With r²SCAN+rVV10, we obtain for RbAg<sub>4</sub>Br<sub>5</sub> (space group I-4) a crystal density of 5.01 g cm⁻³, an energy relative to competing phases of 76 meV atom⁻¹ and a cohesive energy E<sub>c</sub> of 2.76 eV atom⁻¹.
With PBEsol, Reuss's bound at 300 K, we obtain for GdAcO<sub>3</sub> (space group Pnma) a B<sub>R</sub> (300 K, PBEsol) of 129 GPa.
With r²SCAN+U, we obtain for CdNiTeO<sub>6</sub> (space group R3) a crystal density of 5.87 g cm⁻³.
With r²SCAN+rVV10, we obtain for KTlTe<sub>2</sub> (space group I222) an average volume per atom of 34 Å^3/atom.
Calculations on WO<sub>2</sub> (space group P2<sub>1</sub>) with r2SCAN yield a shear modulus of 140 GPa and a Young's modulus (Y) of 353 GPa.
With PBE, we obtain for YTe (space group P6<sub>3</sub>/mmc) a formation energy from the elements of -1.4 eV atom⁻¹.
Calculations on FeGaO<sub>3</sub> (space group P6<sub>3</sub>/mmc) with r²SCAN+U yield a formation energy from the elements of -1.8 eV atom⁻¹.
Calculations on SrZn<sub>2</sub>P<sub>2</sub> (space group P-3m1) with G0W0 with the Wannier-Mott model (from r²SCAN) yield a lowest zero-momentum exciton energy E<sub>X</sub> (G0W0/BSE) of 1.85 eV.
Calculations on La2SnS5 (space group Pbam) with r2SCAN yield a formation energy from the elements of -1.8 eV atom⁻¹.
Calculations on Rb3AlSb2 (space group Ibam) with r²SCAN+rVV10 yield a crystal density of 3.62 g cm⁻³, an energy relative to competing phases of 3 meV atom⁻¹ and a cohesive energy E<sub>c</sub> of 2.52 eV atom⁻¹.
Calculations on NaNi<sub>2</sub>O<sub>4</sub> (space group R-3m) with r2SCAN yield an average volume per atom of 11 Å^3/atom.
Calculations on Hf<sub>6</sub>Ti<sub>7</sub>B<sub>16</sub> (space group Immm) with r2SCAN yield an average volume per atom of 11 Å^3/atom.